{"formula": "gaseous NiHCl", "case": "name: chlorohydridonickel", "xc": "ωB97X-D3(BJ)", "harmonic frequency 1 of 3 (lowest to highest) [cm⁻¹]": 305, "harmonic frequency 2 of 3 (lowest to highest) [cm⁻¹]": 423, "harmonic frequency 3 of 3 (lowest to highest) [cm⁻¹]": 1935}
{"formula": "hydroxylated α-cristobalite SiO2(101) (single silanols, 4.9 OH/nm²)", "case": "band of the O-H stretch of weakly hydrogen-bonded OH bonded to Hf and Si (one mode per cell) at the reacting site after the step O-HfCl3* + N2H4 → O-HfCl2(NHNH2)* + HCl (earlier: HfCl4 binds at O-H and loses Cl as HCl), 1.6 nm² surface cell", "xc": "DFT (PBEsol)", "remark": "such values missed their lab check in r2SCAN+rVV10; the product may have lower forms", "harmonic frequency [cm⁻¹]": 3431}
{"formula": "tungstenite (WS2)", "sg": "#194", "case": "nearest-neighbor C_S–H_i pair, 2H polytype, at the measured lattice, charge -1, C3v symmetry, local vibrational mode: the 2nd highest of 4, a bend or wag of H across its bond to C, 2-fold degenerate", "xc": "RPBE", "harmonic vibrational frequency [cm⁻¹]": 849}
{"formula": "beta-Si3N4", "case": "nearest-neighbor C_N–Ge_Si pair, charge -1, C1 symmetry, local vibrational mode: the only one", "xc": "HSE06 at r2SCAN's lattice", "harmonic vibrational frequency [cm⁻¹]": 1196}